Simulation summary

InGa4AlP6 in P3m1, Ti substituting for Ga (site 1 of 4), 1 in 12
functional: DFT (LDA)
remark: doubtful: it includes the strain energy of another functional's geometry
substitutional energy: 0.50 eV